DFT results

Within r2SCAN meta-GGA, a Ga atom (bonded to 4 O; 3.48 Å from the defect) at interstitial H (charge -1; as H on metal; nearest metals Ga at 1.5 Å, Zn at 2.3 Å, Ga at 2.5 Å, Ga at 2.9 Å and Zn at 3.0 Å) in glassy InGaZnO<sub>4</sub> (remark: not checked against measurements; a learned potential made the glass; the structure isn't a minimum in HSE06; usually not the lowest form at this charge; without the cell's charged background, about 0.2 eV higher per unit of positive charge; with the core hole its sign may differ) is found to have a Ga 1s BE shift (initial state only) vs. mean Ga BE of the defect-free film of -0.20 eV and a Ga 1s binding energy shift without final-state effects, relative to the same atom in the absence of the defect of -0.14 eV.